Simulation summary

rhombohedral strontium aluminum hafnium oxide (Sr<sub>7</sub>Al<sub>6</sub>HfO<sub>18</sub>) (R-3, No. 148) by r²SCAN -> volume 14.6 Å³/atom
orthorhombic titanium cobalt boride (TiCoB) (Cmcm, No. 63) by r²SCAN -> net moment 0.54 μB/atom
triclinic zirconium molybdenum sulfide (ZrMo<sub>6</sub>S<sub>8</sub>) (P1, No. 1) by r²SCAN -> shear modulus 33 GPa, Young's modulus 90 GPa
rhombohedral CoRu<sub>3</sub>Sb<sub>9</sub>Te<sub>3</sub> (R3, No. 146), (13-41) surface plane, spin-restricted by r²SCAN (remark: may be polar) -> surface energy 0.95 J/m2